formula & space group & system & functional & remark & result \\
\hline
Pt2RbSe3 & R-3m & neutral vacant Se site (Va_Se), pure-element reservoirs, 24-atom supercell & AM05 & doubtful: it includes the strain energy of another functional's geometry & defect formation energy 2.80 eV \\
Ni2PdPtSi2Ge2 & Pm & - & r²SCAN & - & N(E) within ~0.4 eV of E_F 0.309 states/eV per atom; mixing enthalpy with respect to Pm PtPdNi2Ge4 and Pm PtPdNi2Si4 11.42 meV per atom \\
Ti3In & Fm-3m & neutral In-on-Ti antisite (next to 4 In and 4 Ti), 32-atom cell & r²SCAN & doubtful & net μ_spin per cell 21.5 Bohr magnetons \\
ZnAgCr4Te8 & F-43m & - & MS0 & - & N(E) within ~0.4 eV of E_F 0.246 states/eV per atom; electron spin polarization in an energy window around E_F 21.70 %; maximum site-projected spin moment 3.077 Bohr magnetons \\
HfTaMn2 & P4/mmm & - & MACE-MPA-0 (machine-learned potential) & - & formation energy from the elements -0.25 eV atom⁻¹ \\
Sr2Cu2HfSe5 & C2/m & (010) surface, 4.0 Å film & r²SCAN & - & ⟨d_NN⟩ 2.506 Å; separation of the film's two opposite outermost atomic planes 3.122 Å; closest atom–atom distance 2.315 Å \\
WRaF6(11-20) & R-3m & t_film = 11.4 Å & r²SCAN & doubtful: the smearing may have much effect on the result & electron affinity χ 3.75 eV \\
ordered Fe5Sn0.5Si0.5 & C2/m & - & PBEsol & - & average distance d_avg from Sn to the 14 nearest atoms 2.658 Å; average distance d_avg from Si to the 14 nearest atoms 2.632 Å \\
Ni5Pd(10-10) & P-3m1 & t_film = 8.8 Å & r²SCAN & - & vacuum work function 4.61 eV \\
GeSb2SeTe3 & Cm & - & MGGAC & - & calculated gap between the highest occupied and lowest unoccupied levels 0.195 eV \\
Sn3Ag12Au & Amm2 & neutral Sn-on-Ag antisite defect (Sn_Ag) (site 6 of 7), pure-element reservoirs, 32-atom supercell & r²SCAN & - & defect formation energy 0.28 eV \\
GeSSe & P2_1/c & - & r²SCAN+D3(BJ) & - & electron band mass 0.61 m₀ \\